First-principles data

r2SCAN+rVV10 gives NiHfSe4 (P2) (no spin) a mean atomic volume of 21 Å^3/atom.
DFT-r2SCAN gives Ba5AuSb3 (P63/mcm) a mean atomic volume of 40 Å^3/atom.